Computed values

amorphous HfO2 on monolayer WSe2, W atom (bonded to 5 Se at 2.47 to 2.55 Å; 2.6 Å from the defect's centre; 3.0 Å into the monolayer WSe2 from the other interface) at a Se vacancy (charge -2; 1.6 Å into the monolayer WSe2 from the interface) in a stack by HSE06 on HSE06+D3(BJ) geometries (remark: one small model of the interface) → ground-state intrinsic atomic orbital charge q_IAO of W 0.17 e